Computed values

formula & space group & case & functional & remark & result \\
\hline
a-In–Ga–Zn–O with cation ratio In:Ga:Zn = 4:1:1 & - & In atom (neighbours O at 2.07, 2.11, 2.22, 2.22, 2.26 and 2.30 Å; nearest metal Ga at 3.06 Å; 2.69 Å from the defect) at interstitial H (charge +1; as a hydroxyl; nearest metals In at 2.4 Å, In at 2.6 Å, In at 2.7 Å, Ga at 2.8 Å and Ga at 2.8 Å) & LAK ΔSCF on r2SCAN geometries & not checked against measurements; a learned potential made the glass; includes a lasting rearrangement of the glass; without the cell's charged background, about 0.2 eV higher per unit of positive charge & core-level In 3d binding-energy shift (relative to its element's mean in the defect-free film) 0.22 eV \\
O$_2$ adsorbate on Ir(100) & - & - & rev-vdW-DF2 & - & zero-point energy change on adsorption 0.05 eV; net Bader charge on the adsorbate -0.67 e; work function change on adsorption (one adsorbate per 1.19 nm²) 0.15 eV; highest harmonic wavenumber of the adsorbate 688 cm-1 \\
B1 PbS & - & As atom occupying a S lattice site ($\mathrm{As_{S}}$) & r2SCAN+rVV10 & - & Bader charge of the As atom (defect charge -1) -1.01 e \\
hydroxylated HfO$_2$ (monoclinic) (-111), 2.3 terminal + 2.3 bridging OH/nm^2 & - & reaction O-H* + O-Hf(OMe)3* → (O)2Hf(OMe)2* + MeOH (later ligand exchange; following O-H* + Hf(OMe)4 → O-Hf(OMe)3* + MeOH; the grafted Hf is bonded to two O of the surface), 1.31 nm² cell & RPBE//r2SCAN+rVV10 & r2SCAN+rVV10 missed its lab check on barriers; the path ends above the lowest product, and the step's own rise may be far lower & overall barrier (largest rise from any state to a later one, desorption included) 2.78 eV \\
AlN:Ca,Ge (4.17 and 4.17 cat%, respectively), layered hexagonal structure with the layers fixed flat & - & stress-free, one quasi-random Al44Ca2Ge2N48 cell & r²SCAN & not checked against measurements & lattice constant a 3.321 Å; lattice constant c 4.192 Å \\
bulk ZrF4 & C2/c & etch reaction ZrF4(s) + 4 Htfac(g) → Zr(tfac)4(g) + 4 HF(g) (tfac = trifluoroacetylacetonate) & RPBE//r2SCAN+rVV10 & only r2SCAN+rVV10 has a lab check's verdict & overall reaction energy per atom removed 2.12 eV \\
one Cr adatom at the triangular-microfaceted B step of the Cu(111) surface & - & - & r2SCAN+rVV10 & this method missed its lab check on metal adatoms & adsorption energy at the step's foot, from the free atom (negative if bound) -3.024 eV \\
monoclinic ZrO$_2$ & #14 & C-Y pair ($\mathrm{C_{O}}$–$\mathrm{Y_{Zr}}$), charge 0, at a 3-fold site of O, C1 symmetry & r²SCAN & - & bond length C-O (at the defect) 1.447 Å; net spin moment 1 μB \\
gallium zinc oxide (amorphous, 5 Ga per 1 Zn) & - & Ga atom (neighbours O at 1.81, 1.84 and 1.86 Å; nearest metal Ga at 2.84 Å; 1.74 Å from the defect) with the most spin in its sphere at an O vacancy with one H 2.3 Å away (charge 0; as H on metal; the missing O was bonded to 3 Ga; the metals nearest to the vacant site are Ga at 1.6 Å, Ga at 1.7 Å, Ga at 1.9 Å, Zn at 3.2 Å and Ga at 3.3 Å) & r²SCAN & a learned potential made the glass; this form is never the stable one in HSE06 & net s spin on the atom (in its PAW sphere) 0.084 electrons; net p spin on the atom (in its PAW sphere) 0.094 electrons; net d spin on the atom (in its PAW sphere) 0.010 electrons \\
rhombohedral LaAlO3 & R-3c & F on O's site next to Mg on Al's site, in its lowest form at each charge & HSE06 & rough, as the host's stress is far from linear; the supercell may bias an open shell's anisotropy; not checked against measurements & transition level above the valence band top at a hydrostatic volume change of -1.5% (+1/0) 0.205 eV; transition level above the valence band top at a hydrostatic volume change of +1.5% (+1/0) 0.237 eV; transition level above the valence band top at +2% biaxial strain in the (001) plane (+1/0) 0.242 eV; transition level above the valence band top at -1% strain under uniaxial stress along [100] in the most favourable orientation (+1/0) 0.111 eV; transition level above the valence band top at +1% strain under uniaxial stress along [100] in the most favourable orientation (+1/0) 0.175 eV \\
the aqueous cleavage of the Si-O bond of Si(CH3)(OH)2-OSiH3 (a cluster model of a low-k organosilicate) by F⁻ & - & 4 further explicit waters, etchant at 1 mol/L, associative path & PBE0-D3(BJ)/SMD//B3LYP-D4 & this method missed its lab check; the change with temperature is unreliable & log10 of the Eyring rate per bond in s⁻¹ (80 °C, 1 mol/L of etchant) 1.8 \\
Si–Si bond cleavage in the silicon cluster model SiH$_3$-SiH$_3$ by OH⁻ in aqueous solution & - & 6 further explicit waters, etchant at 1 mol/L, associative path & r2SCAN-D4/SMD//B3LYP-D4 & this method missed its lab check; the change with temperature is unreliable & log10 of the Eyring rate per bond in s⁻¹ (80 °C, 1 mol/L of etchant) 3.8 \\
gallium zinc oxide (amorphous, 2 Ga per 1 Zn) & - & O atom (bonded to 1 Ga and 2 Zn; 3.06 Å from the defect) at an O vacancy holding one H (charge -1; as H on metal; the missing O was bonded to 3 Ga; nearest metals Ga at 1.5 Å, Ga at 2.0 Å, Zn at 2.7 Å, Ga at 2.8 Å and Zn at 3.4 Å) & HSE06 on r2SCAN geometries & such values missed their lab check; a learned potential made the glass; metals trap two of the electrons & quadrupole coupling C_Q of ¹⁷O 4.61 MHz \\
amorphous In-Ga-Zn oxide (In:Ga:Zn = 2:1:3) & - & Zn atom (bonded to 4 O; 3.69 Å from the defect) at an O vacancy holding one H (charge +1; as H on metal; the missing O was bonded to 2 In and 2 Zn; nearest metals Zn at 2.0 Å, In at 2.3 Å, In at 2.3 Å, Zn at 3.0 Å and Zn at 3.1 Å) & r²SCAN & not checked against measurements; a learned potential made the glass; without the cell's charged background, about 0.2 eV higher per unit of positive charge; with the core hole its sign may differ & initial-state Zn 1s binding-energy shift (relative to its element's mean in the defect-free film) 0.26 eV; initial-state Zn 1s binding-energy shift (relative to the same atom without the defect) 0.04 eV \\
bare (111)-oriented aluminum surface & - & ordered monolayer of the thiol C4H10S (R-SH → RS* + ½ H2, R = butyl), 4.15 molecules per nm², 2 per cell & BEEF-vdW on rev-vdW-DF2 geometries & this kind of calculation missed its lab check; such changes were mostly too negative; a thicker slab binds a little more weakly & change in work function on coating -0.77 eV \\
a-In–Ga–Zn–O with cation ratio In:Ga:Zn = 5:1:3 & - & Zn atom (bonded to 5 O; 3.31 Å from the defect) at an O vacancy holding one H (charge -1; as H on metal; the missing O was bonded to 1 In, 1 Ga and 1 Zn; nearest metals Zn at 1.5 Å, In at 2.1 Å, Ga at 2.5 Å, Zn at 3.3 Å and Zn at 3.4 Å) & r²SCAN & not checked against measurements; a learned potential made the glass; it may ionize in a larger cell; metals trap two of the electrons, and in HSE06 such forms are almost never as stable as charge +1; without the cell's charged background, about 0.2 eV higher per unit of positive charge; with the core hole its sign may differ & initial-state Zn 1s binding-energy shift (relative to its element's mean in the defect-free film) -0.20 eV; initial-state Zn 1s binding-energy shift (relative to the same atom without the defect) -0.16 eV \\